Formula, Space group, Case, Method, Remark, CQ(⁹¹Zr) [MHz]
monoclinic ZrO2, "P21/c, no. 14", "defect pair of a F atom occupying an O lattice site and an Y atom occupying a Zr lattice site, charge -1, spin 1/2, on the O site with 3 Zr at a mean 2.09 Å, about C1 symmetry, nucleus: Zr with 6 O at 2.09 to 2.30 Å and 1 F at 2.18 Å, with the most spin", DD-PBE0 on HSE06 geometries, not checked against measurements, -17.2